Q: What does r2SCAN+D3(BJ)-ATM give for a neutral vacant As site (site 1 of 3) in Ga3In3N2As4 in No. 8 (36-atom supercell, referenced to the pure elements)?
A: The formation enthalpy is 2.46 eV.

Task: estimate the DFT-PBEsol result for a neutral vacant Co site (4-fold site) in PtCo3La2As4 in No. 115 (30-atom supercell, referenced to the pure elements).
Answer: formation enthalpy 0.09 eV

Q: What does PET-OMat-S (machine-learned potential) give for a neutral vacant Au site in SnAuAg2 in No. 123 (32-atom supercell, referenced to the pure elements)?
A: The formation enthalpy is 0.38 eV.

Q: What does SevenNet-l3i5 (machine-learned potential) give for a neutral K vacancy (site 1 of 2) in K3Ta2PbO9 in P-3m1 (30-atom cell, from the pure elements)?
A: The formation enthalpy is 4.62 eV.